DFT results

## TaS₂ in R3̄m, rhombohedral, Mg replacing Ta, on 1 of 8 sublattice sites
optB88-vdW results
remark: doubtful: it includes the strain energy of another functional's geometry
energy of substitution: 0.20 eV

## Sc₃In₂GaN₆ in P3̄m1, trigonal, O replacing N (next to 3 Ga and 3 In), on 1 of 18 sublattice sites
hybrid DFT (HSE06) results
remark: doubtful: it includes the strain energy of another functional's geometry
energy of substitution: -2.34 eV

## wurtzite GaAs, Bi replacing As, on 1 of 24 sublattice sites
r²SCAN+SOC results
remark: doubtful: it includes the strain energy of another functional's geometry
energy of substitution: 1.41 eV

## A15 Mo3Sn in Pm-3n, Mg substituting for Mo, 1 in 24
SOGGA results
energy of substitution: 0.95 eV

## D03 Mn₃Si, Pt replacing Si, on 1 of 8 sublattice sites
DFT (PBEsol) results
remark: doubtful
energy of substitution: 2.33 eV

## Bi₃InS₆ in Cm, monoclinic, I replacing S (site 3 of 6), on 1 of 18 sublattice sites
rVV10 results
energy of substitution: 0.40 eV

## Mg₂NbRh₄In in P4/mmm, tetragonal, Ni replacing Rh, on 1 of 16 sublattice sites
DFT (r2SCAN) results
energy of substitution: 1.17 eV

## AuIn₂ in P31m, trigonal, Pd replacing Au (site 1 of 2), on 1 of 9 sublattice sites
optB88-vdW results
remark: doubtful: it includes the strain energy of another functional's geometry
energy of substitution: -0.59 eV

## Ag₈Sn₃ in C2/m, monoclinic, Ga replacing Sn (next to 11 Ag and 1 Sn), on 1 of 9 sublattice sites
DFT (r2SCAN) results
energy of substitution: -0.11 eV

## Ga₂Al₄N₃As₃ in P3m1, trigonal, Se replacing As (next to 1 Al and 3 Ga), on 1 of 9 sublattice sites
DFT (r2SCAN) results
energy of substitution: 0.11 eV

## Fe₄CoGa in P4/mmm, tetragonal, Zn replacing Ga, on 1 of 4 sublattice sites
DFT (PBEsol) results
energy of substitution: 0.52 eV

## GaBiTe₂ in R3̄m, rhombohedral, S replacing Te, on 1 of 14 sublattice sites
DFT-LDA results
remark: doubtful: it includes the strain energy of another functional's geometry
energy of substitution: -0.27 eV

## In2Ga2Al3Sb7 in P1, Si substituting for Sb (site 3 of 7), 1 in 14
DFT (r2SCAN) results
energy of substitution: 1.13 eV

## Hf₄NiGe₄ in C2/m, monoclinic, vanadium replacing Hf (14-fold site), on 1 of 12 sublattice sites
DFT (r2SCAN) results
energy of substitution: 1.54 eV

## ScSbSe₂Te in P1, triclinic, Pb replacing Sb (next to 6 Se), on 1 of 6 sublattice sites
HSE06+D3(BJ) results
energy of substitution: -0.05 eV

## CuO in P4₂/mmc, tetragonal, Bi replacing Cu, on 1 of 16 sublattice sites
hybrid DFT (HSE06) results
energy of substitution: 0.13 eV